AlBN2 [C2/m] | SevenNet-0 (machine-learned potential) (remark: doubtful: it includes the strain energy of another functional's geometry) | formation energy -0.89 eV per atom
intermetallic PtNi₄Al₅ [P4/mmm, no. 123] | DFT-PBEsol | formation energy -0.72 eV per atom
intermetallic TaWNi₆ [P-6m2, no. 187] | DFT-PBEsol | formation energy -0.22 eV per atom
GeSb2Se2Te2 [I-4m2] | DFT-PBEsol | formation energy -0.06 eV per atom